Calculated properties

Formula & Space group & Method & Remark & Formation energy referenced to the Fd$\bar{3}$m phases of ZrNi$_2$ and ZrIr$_2$ [meV per atom] \\
\hline
Zr2Ni3Ir & R-3m & mBEEF & doubtful: the cell and its end members may not have kept one structure & -79.84 \\